GaN, point defect v_Ga, charge -2, spin 1/2, about Cs symmetry, nucleus: Ga with 4 N at 1.92 to 1.96 Å, 1.92 Å from the atom with the most spin, mean of 2 alike; PBEsol on HSE06 geometries; ⁶⁹Ga nuclear quadrupole coupling eQV_zz/h 13.2 MHz; N↑ − N↓ in the atom's Voronoi cell -0.002 electrons